Simulation summary

Ag₃Rh₃Sb₂ (P4mm, tetragonal) was studied in MACE-MPA-0 (machine-learned potential), where its lowest q = 0 optical phonon frequency ν_opt (minus sign if imaginary) equals 56.28 cm-1.
Ti₂LaNaO₆ (I4̄2m, tetragonal) ((001) plane strained biaxially by -2.4%) was studied in GGA-PBEsol, where its lowest q = 0 optical phonon frequency ν_opt (minus sign if imaginary) equals -105.3 cm-1, its mean clamped-ion dielectric constant equals 6.597, its zero-frequency electronic refractive index (directional average) equals 2.568 and its ne − no equals -0.029.
Within SevenNet-l3i5 (machine-learned potential), Al₃BiO₆ (Cm, monoclinic) is found to have a lowest q = 0 optical phonon frequency ν_opt (minus sign if imaginary) of 70.76 cm-1.
Within MACE-MPA-0 (machine-learned potential), BAl₂AsSb₂ (Cm, monoclinic) is found to have a lowest q = 0 optical phonon frequency ν_opt (minus sign if imaginary) of 74.95 cm-1.
Within vdW-DF2, zinc-blende GaSb (F-43m) (+1.5% biaxial strain in the (001) plane) is found to have a lowest q = 0 optical phonon frequency ν_opt (minus sign if imaginary) of 177.2 cm-1.
CdGePAs (R3m, rhombohedral) was studied in PET-OMAD-S (machine-learned potential), where its lowest q = 0 optical phonon frequency ν_opt (minus sign if imaginary) equals 45.08 cm-1.
Within GGA-PBEsol, alpha-quartz GeO₂ is found to have a lowest q = 0 optical phonon frequency ν_opt (minus sign if imaginary) of 120.4 cm-1.
Within GGA-PBE, PtNiCu2 (C2/m) (at 3 GPa) is found to have a lowest q = 0 optical phonon frequency ν_opt (minus sign if imaginary) of 109.2 cm-1.
Nb₄GeC₃ (P4̄3m, cubic) was studied in DFT-LDA, where its lowest q = 0 optical phonon frequency ν_opt (minus sign if imaginary) equals 114.2 cm-1.
Within r²SCAN, Sn₂ZrBa₃O₉ (P4/mmm, tetragonal) is found to have a lowest q = 0 optical phonon frequency ν_opt (minus sign if imaginary) of 79.71 cm-1.
Within SevenNet-0 (machine-learned potential), Ag₃BSe₃ (R3̄c, rhombohedral) (remark: doubtful: it relaxed to a cell whose proportions differ from the given one's by over 8%) is found to have a lowest q = 0 optical phonon frequency ν_opt (minus sign if imaginary) of 25.29 cm-1.
wurtzite CuCl (P6₃mc, hexagonal) (under biaxial strain of +1% in the (0001) plane, other dimensions fixed) was studied in PW91, where its lowest q = 0 optical phonon frequency ν_opt (minus sign if imaginary) equals 43.70 cm-1.
Ta₃Pd₈Si (P6̄m2, hexagonal) was studied in SevenNet-0 (machine-learned potential), where its lowest q = 0 optical phonon frequency ν_opt (minus sign if imaginary) equals -53.91 cm-1.
In₂TeO (R3̄m, rhombohedral) was studied in SevenNet-0 (machine-learned potential), where its lowest q = 0 optical phonon frequency ν_opt (minus sign if imaginary) equals -159.6 cm-1.
Within PET-OMat-S (machine-learned potential), AuAl₂Ag (Cmmm, orthorhombic) is found to have a lowest q = 0 optical phonon frequency ν_opt (minus sign if imaginary) of -81.73 cm-1.
Within PET-OMat-S (machine-learned potential), AlCuPtNi (F4̄3m, cubic) is found to have a lowest q = 0 optical phonon frequency ν_opt (minus sign if imaginary) of 128.9 cm-1.
ScGaAl2N4 (P3m1) was studied in PET-OMat-S (machine-learned potential), where its lowest q = 0 optical phonon frequency ν_opt (minus sign if imaginary) equals 106.6 cm-1.
LuLaO₃ (P3m1, trigonal) was studied in GGA-PBEsol, where its lowest q = 0 optical phonon frequency ν_opt (minus sign if imaginary) equals 99.60 cm-1, its mean clamped-ion dielectric constant equals 4.774, its zero-frequency electronic refractive index (directional average) equals 2.185 and its ne − no equals -0.032.
Within PET-MAD-S 1.6 (machine-learned potential), TaAs (I41md) is found to have a lowest q = 0 optical phonon frequency ν_opt (minus sign if imaginary) of 116.8 cm-1.
Within PET-OMAD-S+D3(BJ) (machine-learned potential), a 2D slab of Al₄TeSe₂S (uniaxial strain εyy = +1%, y in-plane and ⊥ shortest lattice vector) is found to have a lowest q = 0 optical phonon frequency ν_opt (minus sign if imaginary) of 42.40 cm-1.
Within DFT-LDA, 1T-TiSe2 (P-3m1) (+3% biaxial strain in the (0001) plane) is found to have a lowest q = 0 optical phonon frequency ν_opt (minus sign if imaginary) of 141.8 cm-1.
Pb2CGe (P3m1) was studied in DFT-LDA, where its lowest q = 0 optical phonon frequency ν_opt (minus sign if imaginary) equals 36.17 cm-1.
Within PBE+D3(BJ), AlBNSb (P-6m2) is found to have a lowest q = 0 optical phonon frequency ν_opt (minus sign if imaginary) of -243.3 cm-1.
PtCoB2 (P21/m) was studied in PET-OMat-S (machine-learned potential), where its lowest q = 0 optical phonon frequency ν_opt (minus sign if imaginary) equals 65.35 cm-1.
NbAlC₂ (P6₃mc, hexagonal) was studied in MACE-MPA-0+D3(BJ) (machine-learned potential), where its lowest q = 0 optical phonon frequency ν_opt (minus sign if imaginary) equals 68.64 cm-1.
Within MACE-MPA-0+D3(BJ) (machine-learned potential), PbGe₂SiO₈ (P3m1, trigonal) is found to have a lowest q = 0 optical phonon frequency ν_opt (minus sign if imaginary) of -169.8 cm-1.
rock salt ZrC (Fm3̄m, cubic) (+1.5% [001] uniaxial strain) was studied in DFT-LDA, where its lowest q = 0 optical phonon frequency ν_opt (minus sign if imaginary) equals 405.0 cm-1.
Within GGA-PBEsol, TiCa₆O₈ (Fm3̄m, cubic) is found to have a lowest q = 0 optical phonon frequency ν_opt (minus sign if imaginary) of 127.5 cm-1 and a mean clamped-ion dielectric constant of 3.891.
Hf₂Ge₃O₁₀ (C2/m, monoclinic) was studied in MACE-MPA-0 (machine-learned potential), where its lowest q = 0 optical phonon frequency ν_opt (minus sign if imaginary) equals -246.7 cm-1.
Within AM05, wurtzite AlAs ((101̄0) plane strained biaxially by -2%) is found to have a lowest q = 0 optical phonon frequency ν_opt (minus sign if imaginary) of 63.22 cm-1.
LiIn (Fd-3m) was studied in MACE-MPA-0 (machine-learned potential), where its lowest q = 0 optical phonon frequency ν_opt (minus sign if imaginary) equals 127.9 cm-1.
A 2D slab of WSSe (-1.5% equibiaxial in-plane strain) was studied in GGA-PBE, where its lowest q = 0 optical phonon frequency ν_opt (minus sign if imaginary) equals 190.2 cm-1.